Calculated properties

| Formula | Space group | System | Theory | Remark | Result |
|---|---|---|---|---|---|
| zircon-type HfSiO₄ | - | Al–vacancy complex (AlSi–VO), lowest-energy configuration for each charge state | HSE06 | not checked against measurements | relaxation volume (charge +1, Fermi level at the valence band top) 3.3 Å³; relaxation volume (charge +1, Fermi level at the conduction band bottom) 7.3 Å³; slope of the formation energy with tensile biaxial strain in the (001) plane (charge +1, Fermi level at the valence band top) -48 meV/%; slope of the formation energy with tensile strain under uniaxial stress along [100] (charge +1, Fermi level at the valence band top, minimum over orientations) -95 meV/%; slope of the formation energy with tensile strain under uniaxial stress along [100] (charge +1, Fermi level at the valence band top, maximum over orientations) 49 meV/% |
| Ir1 O2 | P4₂/mnm | Cl interstitial (Clᵢ), a further low-energy defect structure, host O dislodged to an off-lattice position by Cl taking its site, 3 Ir and 4 O around the Cl atom, which lies 0.26 Å from the closest ideal O site | r²SCAN | rough, from a coarse k-mesh | relaxation volume 17.6 Å³ |
| 2H-AlN | - | Be–Li complex (BeAl–LiAl), lowest-energy configuration for each charge state | HSE06 | the spin is unsure; not checked against measurements | relaxation volume (charge 0) 0.2 Å³; slope of the formation energy with tensile biaxial strain in the (001) plane (charge 0) -12 meV/%; slope of the formation energy with tensile strain under uniaxial stress along [100] (charge 0, minimum over orientations) -12 meV/%; slope of the formation energy with tensile strain under uniaxial stress along [100] (charge 0, maximum over orientations) 3 meV/% |
| Ca1 F2 | Fm-3m | Sn interstitial (Snᵢ), in the most stable geometry along its diffusion pathway | DD-r2SCAN | depends on the cell's size; a rival form or path lies close; not checked against measurements | relaxation volume (charge 0) 32.2 Å³ |
| Hf1 O4 Zr1 | Pc | C–Ta complex (CO–TaHf), chemically ordered alloy, most stable configuration at every charge state | HSE06 | not checked against measurements | relaxation volume (charge -1, Fermi level at the valence band top) 2.9 Å³; relaxation volume (charge -1, Fermi level at the conduction band bottom) 1.1 Å³; slope of the formation energy with tensile biaxial strain in the (001) plane (charge -1, Fermi level at the valence band top) -30 meV/%; slope of the formation energy with tensile strain under uniaxial stress along [100] (charge -1, Fermi level at the valence band top) 7 meV/% |
| 4H-SiC | P63mc | Cl on C's site next to Ti on Si's site, in its lowest form at each charge | HSE06 | not checked against measurements | relaxation volume (charge +3, Fermi level at the valence band top) 14.2 Å³; relaxation volume (charge +3, Fermi level at the conduction band bottom) 15.3 Å³; slope of the formation energy with tensile biaxial strain in the (001) plane (charge +3, Fermi level at the valence band top) -608 meV/%; slope of the formation energy with tensile strain under uniaxial stress along [100] (charge +3, Fermi level at the valence band top) -241 meV/% |
| alpha-Al2O3 | R-3c | Y on Al's site next to a vacancy of O, in its lowest form at each charge | DD-r2SCAN | not checked against measurements | relaxation volume (charge +1, Fermi level at the valence band top) 9.4 Å³; relaxation volume (charge +1, Fermi level at the conduction band bottom) 17.4 Å³ |
| α-GaN | - | Fe–N complex (Fe_Ga–Nᵢ), lowest-energy configuration for each charge state | r²SCAN | not checked against measurements | relaxation volume (charge +1, Fermi level at the valence band top) 11.3 Å³; relaxation volume (charge +1, Fermi level at the conduction band bottom) 17.0 Å³; slope of the formation energy with tensile biaxial strain in the (001) plane (charge +1, Fermi level at the valence band top) -287 meV/%; slope of the formation energy with tensile strain under uniaxial stress along [100] (charge +1, Fermi level at the valence band top, minimum over orientations) -126 meV/%; slope of the formation energy with tensile strain under uniaxial stress along [100] (charge +1, Fermi level at the valence band top, maximum over orientations) -39 meV/% |